DFT results

Calculations on SnO2 (space group P42/mnm) (rutile-type structure, in tension along [001], other stresses relaxed) with RPBE yield a true tensile stress (at 15% tensile strain) of 23.8 GPa, a true tensile stress (at 17.5% tensile strain) of 25.4 GPa and a true tensile stress (at 20% tensile strain) of 26.5 GPa.
With RPBE, we obtain for an ordered alloy with Mg on 1 of 16 Cu sites in Cu (space group Fm3̄m, no. 225) (neutral Cu₁₅Mg cell of space group Im-3m, uniaxial tension along [110], other stress components relaxed) a true tensile stress (at 10% tensile strain) of 3.27 GPa.
With PBEsol, we obtain for CoAl (space group Pm-3m) (in uniaxial strain normal to (110), lateral lattice held) (remark: past the first instability in r2SCAN) a true tensile stress (at 15% tensile strain) of 33.1 GPa, a true tensile stress (at 18% tensile strain) of 35.5 GPa, a true tensile stress (at 21% tensile strain) of 36.9 GPa, a true tensile stress (at 24% tensile strain) of 37.4 GPa, a true tensile stress (at 27% tensile strain) of 37.4 GPa and a true tensile stress (at 30% tensile strain) of 36.8 GPa.
With r2SCAN, we obtain for NiAl (space group Pm-3m) (in tension along [210], other stresses relaxed) a true tensile stress (at 1% tensile strain) of 1.59 GPa, a true tensile stress (at 2.5% tensile strain) of 3.57 GPa, a true tensile stress (at 5% tensile strain) of 6.45 GPa, a true tensile stress (at 7.5% tensile strain) of 8.56 GPa, a true tensile stress (at 10% tensile strain) of 10.1 GPa and a true tensile stress (at 12.5% tensile strain) of 11.6 GPa.
Calculations on an ordered alloy with Sn on 1 of 8 In sites in InP (indium phosphide) (space group F4̄3m, no. 216) (charge-neutral In₇SnP₈ cell with F4̄3m symmetry, under [111] uniaxial tensile stress, remaining stresses zero) with RPBE yield a true tensile stress (at 15% tensile strain) of 8.39 GPa, a true tensile stress (at 16% tensile strain) of 8.41 GPa, a true tensile stress (at 17.5% tensile strain) of 8.32 GPa and a true tensile stress (at 20% tensile strain) of 7.27 GPa.
Calculations on an ordered alloy with Si on 1 of 16 Mo sites in Mo (space group Im3̄m, no. 229) (charge-neutral Mo₁₅Si cell with Pm-3m symmetry, uniaxial tensile loading along [100], all other stress components relaxed to zero) with RPBE yield a true tensile stress (at 1% tensile strain) of 3.06 GPa, a true tensile stress (at 2.5% tensile strain) of 7.29 GPa, a true tensile stress (at 5% tensile strain) of 13.5 GPa, a true tensile stress (at 7.5% tensile strain) of 18.1 GPa, a true tensile stress (at 10% tensile strain) of 21.5 GPa and a true tensile stress (at 11.2% tensile strain) of 22.4 GPa.
With r2SCAN, we obtain for an ordered alloy with Mg on 1 of 16 Ge sites in Ge (space group Fd3̄m, no. 227) (charge-neutral Ge₁₅Mg cell with F4̄3m symmetry, under [111] uniaxial tensile stress, remaining stresses zero) a true tensile stress (at 1% tensile strain) of 0.90 GPa, a true tensile stress (at 2.5% tensile strain) of 2.17 GPa, a true tensile stress (at 5% tensile strain) of 4.22 GPa, a true tensile stress (at 7.5% tensile strain) of 6.37 GPa, a true tensile stress (at 10% tensile strain) of 8.48 GPa and a true tensile stress (at 12.5% tensile strain) of 10.0 GPa.
With r2SCAN, we obtain for RuO₂ (ruthenium oxide) (space group P4₂/mnm, no. 136) (rutile-type structure, uniaxial tension along [110], other stresses relaxed) (remark: run without spin, though a magnetic state lies lower at the highest stress; past the peak, where the crystal may have given way; past the first instability in r2SCAN) a true tensile stress (at 9.7% tensile strain) of 21.1 GPa.